Simulation summary

| Crystal | Space group | Case | Method | Remark | Result |
|---|---|---|---|---|---|
| baddeleyite-type hafnium oxide | - | Mg–Sn defect pair (MgHf–SnHf), ground-state structure at each charge state q | HSE06 hybrid DFT | not checked against measurements | relaxation volume ΔV_rel of the 0 charge state -0.9 Å3; slope of the defect formation energy versus biaxial strain in the (001) plane (tensile positive) for charge state 0 39 meV/%; strain derivative of the defect formation energy under uniaxial tension along [100], charge state 0 -13 meV/% |
| α-quartz SiO2 | P3221 | Al on Si's site next to As on Si's site, in its lowest form at each charge | r2SCAN meta-GGA | the pair may not be bound; not checked against measurements | relaxation volume for q = -2, EF at the VBM 25.5 Å3; defect relaxation volume in charge state -2 at EF = E_CBM -4.3 Å3; rate of change of the formation energy with equibiaxial tensile strain in (001), charge -2, Fermi level at the top of the valence band -75 meV/%; lowest slope of formation energy vs. tensile strain among defect orientations, uniaxial stress along [100], charge -2, Fermi level at the valence band maximum -51 meV/%; upper limit over orientations of the formation energy vs. tensile strain slope, uniaxial stress along [100], charge -2, Fermi energy at the valence band edge -13 meV/% |
| cubic yttrium oxide | Ia-3 | Sb-for-Y substitution (SbY), ground-state structure at each charge state q | DD-r2SCAN | not checked against measurements | relaxation volume ΔV_rel of the 0 charge state 2.1 Å3; slope of the defect formation energy versus biaxial strain in the (001) plane (tensile positive) for charge state 0 -21 meV/%; rate of change of the formation energy with uniaxial-stress tensile strain along [110], q = 0, lowest value over orientations -9 meV/%; rate of change of the formation energy with uniaxial-stress tensile strain along [110], q = 0, highest value over orientations -8 meV/% |
| α-alumina | - | Cl–Y defect pair (ClO–YAl), ground-state structure at each charge state q | r2SCAN meta-GGA | not checked against measurements | relaxation volume for q = +1, EF at the VBM 23.3 Å3; defect relaxation volume in charge state +1 at EF = E_CBM 31.3 Å3; rate of change of the formation energy with equibiaxial tensile strain in (001), charge +1, Fermi level at the top of the valence band -641 meV/%; lowest slope of formation energy vs. tensile strain among defect orientations, uniaxial stress along [100], charge +1, Fermi level at the valence band maximum -249 meV/%; upper limit over orientations of the formation energy vs. tensile strain slope, uniaxial stress along [100], charge +1, Fermi energy at the valence band edge -202 meV/% |
| rutile germanium dioxide | - | interstitial Pd (Pd_i), in the lowest-lying minimum on its diffusion path | r2SCAN meta-GGA | not checked against measurements | relaxation volume for q = +2, EF at the VBM 21.9 Å3; defect relaxation volume in charge state +2 at EF = E_CBM 38.4 Å3 |
| diamond cubic Si | Fd-3m | Bi on Si's site next to Ga on Si's site, in its lowest form at each charge | DD-r2SCAN | - | relaxation volume ΔV_rel of the 0 charge state 17.7 Å3; slope of the defect formation energy versus biaxial strain in the (001) plane (tensile positive) for charge state 0 -138 meV/%; rate of change of the formation energy with uniaxial-stress tensile strain along [110], q = 0, lowest value over orientations -66 meV/%; rate of change of the formation energy with uniaxial-stress tensile strain along [110], q = 0, highest value over orientations -63 meV/% |
| wurtzite gallium nitride | - | Fe–H defect pair (Fe_Ga–H_i), ground-state structure at each charge state q | r2SCAN meta-GGA | not checked against measurements | relaxation volume for q = +1, EF at the VBM 7.2 Å3; defect relaxation volume in charge state +1 at EF = E_CBM 12.9 Å3; rate of change of the formation energy with equibiaxial tensile strain in (001), charge +1, Fermi level at the top of the valence band -168 meV/%; rate of change of formation energy with axial tensile strain, stress applied along [100] only, charge +1, electron chemical potential at the valence band maximum -57 meV/% |
| B3 aluminum arsenide | - | Te–H defect pair (Te_As–H_i), ground-state structure at each charge state q | DD-r2SCAN | not checked against measurements | relaxation volume ΔV_rel of the 0 charge state 12.3 Å3; slope of the defect formation energy versus biaxial strain in the (001) plane (tensile positive) for charge state 0 -63 meV/%; strain derivative of the defect formation energy under uniaxial tension along [110], charge state 0 -31 meV/% |
| zinc-blende indium phosphide | F-43m | In self-interstitial (In_i), ground-state structure at each charge state q | r2SCAN meta-GGA | - | relaxation volume for q = +1, EF at the VBM 32.2 Å3; defect relaxation volume in charge state +1 at EF = E_CBM 45.9 Å3; rate of change of the formation energy with equibiaxial tensile strain in (001), charge +1, Fermi level at the top of the valence band -125 meV/%; rate of change of formation energy with axial tensile strain, stress applied along [110] only, charge +1, electron chemical potential at the valence band maximum -62 meV/% |
| 3C-metallic silver | - | Be substitutional | GGA-PBEsol | this method missed its lab check | relaxation volume ΔV_rel -6.1 Å3; biaxial strain coefficient of the formation energy, (111) plane, tensile strain positive 51 meV/%; dE_f/dε (uniaxial stress ∥ [100], tensile ε > 0) 7 meV/% |